| compound | symmetry | method | bulk modulus [GPa] |
|---|---|---|---|
| Bi3Sb2 | Cm, monoclinic | r2SCAN+rVV10 | 37 |
| Cs2Mn(SeO4)2·6H2O Tutton's salt | - | r2SCAN+U | 23 |
| Y8SiSe4S3 | R-3m | DFT (r2SCAN) | 84 |
| HfZrTa2Sn2 | I4mm, tetragonal | DFT (r2SCAN) | 140 |
| Fe(SO4)F | C2/c | r2SCAN+U | 64 |
| PdCr2Se4 | Fd-3m, cubic | DFT (r2SCAN) | 81 |
| Sr3Nb2O7 | I4/mmm, tetragonal | DFT (r2SCAN) | 158 |
| Tm4Ni2InGe4 | C2/m | DFT (r2SCAN) | 101 |